DFT results

## beta-silicon nitride (P63/m, hexagonal), vacant silicon site, charge -1, spin 1/2, about C1 symmetry, nucleus: N with 2 Si at 1.63 Å, 3.18 Å from the atom with the most spin
HSE06 results
isotropic part of the nitrogen-14 hyperfine tensor: 6.30 MHz
nitrogen-14 anisotropic hyperfine parameter (A∥ − a)/2: 1.38 MHz
quadrupolar coupling constant CQ for nitrogen-14: 0.88 MHz
quadrupole asymmetry parameter: 0.49
Voronoi atomic spin population ρ: 0.026 electrons
s contribution to the site's PAW-sphere spin magnetisation: 0.002 electrons